Simulation summary

With r2SCAN meta-GGA, we obtain for the (110) surface of TlBi (F-43m) (9.7 Å film) an extent of the slab's atomic coordinates along the surface normal of 8.002 Å and a separation of the closest pair of atoms of 2.969 Å.

Calculations on the B2 YRh(110) surface (Pm-3m) (19.1 Å thin film) with rev-vdW-DF2 yield a work function Φ of 3.84 eV.